monoclinic In4AlAs3Sb2 [Cm, #8] by r2SCAN => lattice constant a 7.573 Å, lattice constant b 4.400 Å, lattice constant c 18.13 Å, density 5.296 g/cm³, mean distance to the nearest neighbour 2.641 Å, mean distance from In to its 4 nearest neighbours 2.722 Å
CsCrSe2 [R-3m] by r2SCAN => lattice constant a 3.896 Å, lattice constant c 24.13 Å
rhombohedral Sc4In3N7 [R3, #146], substitutional C impurity at the N site (C_N) (site 2 of 3), 1 in 14 by r2SCAN => lattice constant a 8.564 Å, lattice constant c 7.940 Å, mean distance from the doped site to its 6 nearest neighbours 2.298 Å, change in volume per atom 0.896 %
monoclinic SnGe5Se3Te3 [Cm, #8] by r2SCAN => lattice constant a 14.81 Å, lattice constant b 4.108 Å, lattice constant c 12.00 Å, β of the conventional cell 118.4 °